Calculated properties

Ba2MgF6(10-10) [No. 164], 9.9 Å film; hybrid DFT (HSE06); VBM depth below vacuum: 7.3 eV
NbRu2Al [No. 225], substitutional magnesium on the niobium site, 1 in 8; WC; mean density of states in a window of roughly ±0.4 eV centred on E_F: 0.440 states/eV per atom
MgZn2-type YRu2; DFT-PBEsol; volume: 17 A^3/atom
VW3Cr4(110) [No. 123], 6.3 Å film; DFT (r2SCAN); surface energy: 3.6 J/m²
Sb2AsTeS [C2/m]; r²SCAN+D3(BJ); volume: 28 A^3/atom
pyrite-type FeTe2(001) [No. 205], 15.4 Å film; DFT (LDA); VBM depth below vacuum: 4.9 eV
MgZn2Al2(100) [No. 139], 9.7 Å film; hybrid DFT (HSE06) (remark: doubtful: it includes the strain energy of another functional's geometry); surface energy: 1.1 J/m²
W2Mo2Se5Te3 [No. 6], neutral antisite molybdenum on the tungsten sublattice (next to 5 Se and 1 Te), 24-atom cell; hybrid DFT (HSE06); theoretical largest eigenvalue gap in the neighborhood of the Fermi level: 1.271 eV; theoretical ε(lowest unoccupied) − ε(highest occupied): 1.271 eV
Nb7C3N4 [No. 187]; hybrid DFT (HSE06); mean density of states in a window of roughly ±0.4 eV centred on E_F: 0.351 states/eV per atom
ScIn2Ga3N6 [No. 156], substitutional carbon on the nitrogen site (next to 3 Ga and 1 Sc), 1 in 24; EV93 (remark: doubtful); theoretical largest eigenvalue gap in the neighborhood of the Fermi level: 0.387 eV
Cd2ZrO4 [No. 95]; MACE-MPA-0 (machine-learned potential); G_Hill: 37.23 GPa; isotropic Young's modulus in the Voigt–Reuss–Hill (VRH) scheme: 101.5 GPa; C11: 183.1 GPa; C12: 85.98 GPa; C13: 105.8 GPa; C33: 149.8 GPa
D019 Ti3Sn(10-10), 15.2 Å film; HSEsol; mean density of states in a window of roughly ±0.2 eV centred on E_F: 0.809 states/eV per atom
InGa3AlP5(010) [No. 8], 3.9 Å film; DFT (LDA); conduction band minimum below the vacuum level: 3.9 eV
BiIn2SbTe6 [No. 6], 2D sheet, 1 layer; r²SCAN+D3(BJ); E_form: -0.2 eV/atom
ScCoPtGa(110) [No. 216], 4.3 Å film; DFT (r2SCAN); theoretical energy gap: 0.0 eV
Au3Ge2 [P-1], (010) surface, 10.5 Å film; DFT (r2SCAN); surface energy: 0.5 J/m²